Computed values

At the optB88-vdW on rev-vdW-DF2 geometries level, an ordered monolayer of the alcohol C10H5F17O (R-OH → RO* + ½ H2, R = 1H,1H,2H,2H-perfluorodecyl) on Pt(111) (clean surface) (2.5 molecules per nm², 1 per cell) (remark: this kind of calculation missed its lab check; such changes were mostly too negative; noisy by about 0.05 eV) shows a work function difference (coated minus uncoated) of 0.20 eV.
At the rev-vdW-DF2 level, an ordered monolayer of the carboxylic acid C7H6O2 (R-COOH → RCOO* + H*, R = phenyl, H* on a surface anion) on uncoated hexagonal La2O3 (0001) (4.99 molecules per nm², 2 per cell) (remark: this kind of calculation missed its lab check; such changes were mostly too negative; includes a rearrangement of the surface) shows a Φ_coated − Φ_uncoated (step in E_vac at zero band bending) of -0.88 eV.
According to r²SCAN+rVV10 on rev-vdW-DF2 geometries, an ordered monolayer of the amine C4H11N (R-NH2 → RNH2*, R = butyl) on bare WC(0001), ending in W (3.9 molecules per nm², 2 per cell) (remark: this kind of calculation missed its lab check; such changes were mostly too negative) has a work function difference (coated minus uncoated) of -2.70 eV.
At the BEEF-vdW on rev-vdW-DF2 geometries level, an ordered monolayer of the phosphonic acid C2H7O3P (R-PO(OH)2 → RPO3H* + H*, R = ethyl, H* on a surface anion) on bare TiO2(110) in the rutile structure (3.49 molecules per nm², 2 per cell) (remark: this kind of calculation missed its lab check; sensitive to the slab's thickness; such changes were mostly too negative; protons moved, so the layer isn't quite the equation's product) shows a Φ_coated − Φ_uncoated (step in E_vac at zero band bending) of -1.58 eV.
According to rev-vdW-DF2, an ordered monolayer of the phosphonic acid C6H2F5O3P (R-PO(OH)2 → RPO3H* + ½ H2, R = pentafluorophenyl) on Al(111) (clean surface) (4.15 molecules per nm², 2 per cell) (remark: this kind of calculation missed its lab check; such changes were mostly too negative; a thicker slab binds a little more weakly) has a work function difference (coated minus uncoated) of -0.24 eV.
According to r²SCAN+rVV10 on rev-vdW-DF2 geometries, an ordered monolayer of C6H6O (R-OH → RO* + H*, R = phenyl, H* on a surface anion) on clean GaN(10-10) surface (2.43 molecules per nm², 2 per cell) (remark: this kind of calculation missed its lab check; such changes were mostly too negative) has a Φ_coated − Φ_uncoated (step in E_vac at zero band bending) of -0.83 eV.
At the r²SCAN+rVV10 on rev-vdW-DF2 geometries level, an ordered monolayer of the amine C12H27N (R-NH2 → RNH2*, R = dodecyl) on bare GeO2(110) in the rutile structure (4.2 molecules per nm², 3 per cell) (remark: this kind of calculation missed its lab check; sensitive to the slab's thickness; such changes were mostly too negative; not every molecule is bonded to the surface) shows a Φ_coated − Φ_uncoated (step in E_vac at zero band bending) of -2.97 eV.
According to rev-vdW-DF2, an ordered monolayer of the carboxylic acid C7H6O2 (R-COOH → RCOO* + ½ H2, R = phenyl) on clean ZrN(100) surface (3.82 molecules per nm², 2 per cell) (remark: this kind of calculation missed its lab check; such changes were mostly too negative) has a work function difference (coated minus uncoated) of -0.07 eV.
At the rev-vdW-DF2 level, an ordered monolayer of the phosphonic acid C18H39O3P (R-PO(OH)2 → RPO3H* + H*, R = octadecyl, H* on a surface anion) on clean AlN(10-10) surface (3.24 molecules per nm², 1 per cell) (remark: this kind of calculation missed its lab check; such changes were mostly too negative; protons moved, so the layer isn't quite the equation's product) shows a Φ_coated − Φ_uncoated (step in E_vac at zero band bending) of 0.69 eV.
At the rev-vdW-DF2 level, an ordered monolayer of the carboxylic acid C5H10O2 (R-COOH → RCOO* + H*, R = butyl, H* on a surface anion) on clean MgO(100) surface (3.25 molecules per nm², 2 per cell) (remark: this kind of calculation missed its lab check; such changes were mostly too negative) shows a Φ_coated − Φ_uncoated (step in E_vac at zero band bending) of 0.45 eV.
At the rev-vdW-DF2 level, an ordered monolayer of the carboxylic acid C5H10O2 (R-COOH → RCOO* + ½ H2, R = butyl) on clean NiAl(110) surface (3.46 molecules per nm², 2 per cell) (remark: this kind of calculation missed its lab check; such changes were mostly too negative) shows a work function difference (coated minus uncoated) of -1.54 eV.
At the optB88-vdW on rev-vdW-DF2 geometries level, an ordered monolayer of the thiol C6H6S (R-SH → RS* + ½ H2, R = phenyl) on bare Nb(110) (4.34 molecules per nm², 2 per cell) (remark: this kind of calculation missed its lab check; such changes were mostly too negative; noisy by about 0.05 eV) shows a work function difference (coated minus uncoated) of -1.80 eV.
At the BEEF-vdW on rev-vdW-DF2 geometries level, an ordered monolayer of the phosphonic acid C11H26NO3P (R-PO(OH)2 → RPO3H* + ½ H2, R = 11-aminoundecyl) on Au(111) (clean surface) (4.58 molecules per nm², 1 per cell) (remark: this kind of calculation missed its lab check; such changes were mostly too negative; without the herringbone reconstruction) shows a work function difference (coated minus uncoated) of -0.87 eV.
At the BEEF-vdW on rev-vdW-DF2 geometries level, an ordered monolayer of the amine C18H39N (R-NH2 → RNH2*, R = octadecyl) on Ru(0001) (clean surface) (4.54 molecules per nm², 2 per cell) (remark: this kind of calculation missed its lab check; such changes were mostly too negative) shows a work function difference (coated minus uncoated) of -2.94 eV.
At the rev-vdW-DF2 level, an ordered monolayer of the sulfonic acid C4H10O3S (R-SO3H → RSO3* + H*, R = butyl, H* on a surface anion) on bare monoclinic HfO2(-111) (2.29 molecules per nm², 1 per cell) (remark: this kind of calculation missed its lab check; such changes were mostly too negative) shows a Φ_coated − Φ_uncoated (step in E_vac at zero band bending) of -1.64 eV.
According to optB88-vdW on rev-vdW-DF2 geometries, an ordered monolayer of the thiol C4H10S (R-SH → RS* + ½ H2, R = butyl) on Re(0001) (clean surface) (4.36 molecules per nm², 2 per cell) (remark: this kind of calculation missed its lab check; such changes were mostly too negative; noisy by about 0.05 eV) has a work function difference (coated minus uncoated) of -1.70 eV.
At the rev-vdW-DF2 level, an ordered monolayer of the carboxylic acid C13H10O2 (R-COOH → RCOO* + ½ H2, R = biphenyl-4-yl) on Ag(111) (clean surface) (3.47 molecules per nm², 1 per cell) (remark: this kind of calculation missed its lab check; such changes were mostly too negative) shows a work function difference (coated minus uncoated) of -0.36 eV.
According to optB88-vdW on rev-vdW-DF2 geometries, an ordered monolayer of the amine C8H19N (R-NH2 → RNH2*, R = octyl) on Ta(110) (clean surface) (5.21 molecules per nm², 2 per cell) (remark: this kind of calculation missed its lab check; such changes were mostly too negative; noisy by about 0.05 eV) has a work function difference (coated minus uncoated) of -3.05 eV.
According to optB88-vdW on rev-vdW-DF2 geometries, an ordered monolayer of the alcohol C4H10O (R-OH → RO* + ½ H2, R = butyl) on bare TiN(100) (4.48 molecules per nm², 2 per cell) (remark: this kind of calculation missed its lab check; such changes were mostly too negative; noisy by about 0.05 eV) has a work function difference (coated minus uncoated) of 0.31 eV.
At the optB88-vdW on rev-vdW-DF2 geometries level, an ordered monolayer of the thiol C11H25NS (R-SH → RS* + ½ H2, R = 11-aminoundecyl) on Ni(111) (clean surface) (4.81 molecules per nm², 1 per cell) (remark: this kind of calculation missed its lab check; such changes were mostly too negative; noisy by about 0.05 eV) shows a work function difference (coated minus uncoated) of -2.33 eV.
At the rev-vdW-DF2 level, an ordered monolayer of the alkyne C8H6 (R-C≡CH → RCC* + ½ H2, R = phenyl) on clean RuAl(110) surface (3.99 molecules per nm², 2 per cell) (remark: this kind of calculation missed its lab check; r2SCAN+rVV10's magnetism here may be an artefact; such changes were mostly too negative) shows a work function difference (coated minus uncoated) of -1.20 eV.
According to rev-vdW-DF2, an ordered monolayer of the amine C8H19N (R-NH2 → RNH2*, R = octyl) on Ir(111) (clean surface) (5.24 molecules per nm², 1 per cell) (remark: this kind of calculation missed its lab check; such changes were mostly too negative) has a work function difference (coated minus uncoated) of -3.67 eV.
At the BEEF-vdW on rev-vdW-DF2 geometries level, an ordered monolayer of the alcohol C8H18O (R-OH → RO* + H*, R = octyl, H* on a surface anion) on uncovered β-Ga2O3 (010) surface (2.91 molecules per nm², 2 per cell) (remark: this kind of calculation missed its lab check; such changes were mostly too negative; includes a rearrangement of the surface) shows a Φ_coated − Φ_uncoated (step in E_vac at zero band bending) of -0.01 eV.
At the r²SCAN+rVV10 on rev-vdW-DF2 geometries level, an ordered monolayer of the thiol C12H26S (R-SH → RS* + ½ H2, R = dodecyl) on bare θ-TaN(0001), Ta termination (5.38 molecules per nm², 2 per cell) (remark: this kind of calculation missed its lab check; such changes were mostly too negative) shows a work function difference (coated minus uncoated) of -2.67 eV.